HSE gives BaAgAl2 (No. 166) a bulk modulus B of 42 GPa. vdW-DF-cx gives Na2PdCl6 (No. 148) a bulk modulus B of 20 GPa. PET-OMat-S (machine-learned potential) predicts that Zr7Mn2 (No. 12) has a bulk modulus B of 101 GPa. EAM (force field) predicts that Fe3Co2Ni (No. 164) has a bulk modulus B of 168 GPa. PET-OMat-S (machine-learned potential) predicts that Y4GaInN6 (C2/m) has a bulk modulus B of 153 GPa. r²SCAN gives CuSn2 (No. 225) a bulk modulus B of 72 GPa. r²SCAN gives BaLuTe2F (No. 123) a bulk modulus B of 51 GPa. PET-OMAD-S (machine-learned potential) gives Nb4GeC3 (No. 194) a bulk modulus B of 209 GPa.